DFT results

Task: estimate the r2SCAN result for cubic HfCoIrZn (F-43m).
Answer: calculated band-gap energy (incl. SOC) 0.00 eV

Q: What does r2SCAN give for orthorhombic Mg2Ag3Al (Cmmm)?
A: The position of the reflectivity dip is 740 nm and the reflectivity at the dip is 57 %.

Task: estimate the r2SCAN result for Sr2Ag3Al (Cm).
Answer: ħω_p 3.00 eV, root-mean-square Fermi velocity 3.76 ×10⁵ m/s, figure of merit ρ_0λ 22.8 ×10⁻¹⁶ Ω m², minimum plasma frequency 2.39 eV, plasma frequency along the direction where it is highest 3.86 eV and best-axis ρλ 15.8 ×10⁻¹⁶ Ω m²

Task: estimate the HSE06 result for rhombohedral Rb2Cd3ZnF12 (R-3m).
Answer: calculated energy band gap 0.00 eV

Q: What does r²SCAN + spin-orbit coupling give for tetragonal Fe2NiB (I-4)?
A: The nickel orbital moment m_orb for S ∥ c is 0.035 Bohr magnetons and the Ni orbital moment for magnetization along the a axis is 0.036 Bohr magnetons.

Task: estimate the r²SCAN shifted to the HSE06 gap result for monoclinic Cs2(NH3)H2 (Cm).
Answer: long-wavelength refractive index 1.63, high-frequency dielectric constant 2.65, real part of the complex refractive index at 589 nm 1.67, birefringence Δn at long wavelengths 0.017, Δn at 589 nm 0.017 and V-number 19

Task: estimate the r2SCAN result for tetragonal TiTa2B2 (P4/mbm) (remark: metallic, and in good metals electrons carry most of the heat).
Answer: Pugh ratio (K/G) 1.39, longitudinal sound velocity 6.41 km/s, transverse sound velocity 3.88 km/s, v_m 4.29 km/s, θ_D 556 K and minimum lattice contribution to the thermal conductivity 1.5 W m⁻¹ K⁻¹

Task: estimate the r²SCAN+U result for tetragonal Ac2CuO4 (I4/mmm).
Answer: average Bader charge of Cu 1.13 e, average Bader charge of Ac 2.23 e and average Bader charge of O -1.40 e